Computed values

* monoclinic O8Ru3Sr2 (C2/m): PBEsol+SOC DOS within ~0.4 eV of E_F 0.760 states/eV per atom, largest atomic spin magnetic moment 0.999 μ_B, maximum absolute m_orb over all atomic sites 0.041 μ_B
* rhombohedral AgCl6Na2Pb (R3): hybrid DFT (HSE06) DOS within ~0.4 eV of E_F 0.205 states/eV per atom
* Cu2Cr3SbSe8 (R-3m), neutral Se vacancy (next to 3 Cr and 1 Cu), 28-atom cell: DFT (r2SCAN) DOS within ~0.4 eV of E_F 0.210 states/eV per atom, spin polarization around the Fermi energy 21.47 %, net μ_spin per cell 17.7 μ_B, largest atomic spin magnetic moment 3.215 μ_B
* tetragonal AgBaGeMg2 (I4mm), Sn_Ge center, 1 out of 5: LAK DOS within ~0.4 eV of E_F 0.423 states/eV per atom
* RhPdO2 (R-3m), neutral Rh vacancy, 28-atom cell: hybrid DFT (HSE06) (remark: doubtful: a missing or small moment may come from starting with too little spin, or none) DOS within ~0.4 eV of E_F 0.341 states/eV per atom
* Ni3Si (Pm-3m), Mn substituting for Si, 1 in 8: hybrid DFT (HSE06) DOS within ~0.4 eV of E_F 0.218 states/eV per atom, spin polarization around the Fermi energy 36.35 %, net μ_spin per cell 11.15 μ_B, largest atomic spin magnetic moment 3.982 μ_B
* monoclinic C3MoNTi3 (Cm): DFT (r2SCAN) DOS within ~0.4 eV of E_F 0.348 states/eV per atom
* SrRhGa6 (P4/mmm), neutral Sr vacancy, 32-atom cell: DFT (PBEsol) DOS within ~0.4 eV of E_F 0.380 states/eV per atom
* rhombohedral triiron tetraselenide (R-3), Al_Fe center, 1 out of 12: DFT (r2SCAN) DOS within ~0.4 eV of E_F 0.528 states/eV per atom, spin polarization around the Fermi energy -2.73 %, net μ_spin per cell 29.07 μ_B, largest atomic spin magnetic moment 2.883 μ_B
* tetragonal Ag5BiMg4 (P4/mmm): hybrid DFT (HSE06) (remark: doubtful) DOS within ~0.4 eV of E_F 0.227 states/eV per atom
* monoclinic ordered Ga6Te1.5Se1.5S2 (P2/m): DFT (r2SCAN) DOS within ~0.4 eV of E_F 0.308 states/eV per atom
* hexagonal Sb2Te (P-3m1), S substituting for Te (3-fold site), 1 in 12: DFT (LDA) (remark: doubtful) DOS within ~0.4 eV of E_F 0.166 states/eV per atom
* tetragonal GaNi5Se8 (I-4m2), neutral Ni_i center, supercell size: 28 atoms: hybrid DFT (HSE06) DOS within ~0.4 eV of E_F 0.486 states/eV per atom
* orthorhombic pentatantalum trisilicide (Fmmm), Cu_Si center (10-fold site), 1 out of 12: DFT (r2SCAN) DOS within ~0.4 eV of E_F 0.282 states/eV per atom
* tetragonal Pd5Ti3 (P4/mmm): rMS-RPBEl DOS within ~0.4 eV of E_F 0.684 states/eV per atom
* tetragonal Ir2NiO6 (P42/mnm): BEEF-vdW DOS within ~0.4 eV of E_F 0.567 states/eV per atom, spin polarization around the Fermi energy 20.67 %, largest atomic spin magnetic moment 1.110 μ_B
* orthorhombic As3SeSn4 (Cmmm): DFT (LDA) DOS within ~0.4 eV of E_F 0.450 states/eV per atom
* trigonal ordered Hf0.5Ti0.5S0.5Se1.5 (P3m1), Sb_Se center (site 6 of 6), 1 out of 18: DFT (LDA) DOS within ~0.4 eV of E_F 0.419 states/eV per atom
* orthorhombic CdHfMgZn (Pmmm): SCAN DOS within ~0.4 eV of E_F 0.387 states/eV per atom
* BaIrPdIn2 (P4/nmm): rMS-RPBEl DOS within ~0.4 eV of E_F 0.545 states/eV per atom
* hexagonal Ba3FeN3 (P63/m): BLYP DOS within ~0.4 eV of E_F 0.296 states/eV per atom, largest atomic spin magnetic moment 1.466 μ_B
* tau-manganese aluminum (P4/mmm): hybrid DFT (HSE06) DOS within ~0.4 eV of E_F 0.394 states/eV per atom, spin polarization around the Fermi energy -40.19 %, largest atomic spin magnetic moment 3.924 μ_B [experimental value: MnAl (τ, P4/mmm): ordered moment = 1.94 μB (for Mn)]
* ScGeO (P4/nmm): DFT (LDA) DOS within ~0.4 eV of E_F 0.202 states/eV per atom
* Y4GeBi2Te (P2/m), I substituting for Te, 1 in 4: DFT (PBEsol) DOS within ~0.4 eV of E_F 0.248 states/eV per atom